Hf6Zr2Ti2Se19Cl, nanosheet by TM -> work function 5.01 eV